We ran HSE12s on CaMg [Cmmm, no. 65] (remark: doubtful: it includes the strain energy of another functional's geometry) and found that its alloy formation energy referenced to the P63/mmc phases of magnesium and calcium is -69.53 meV per atom.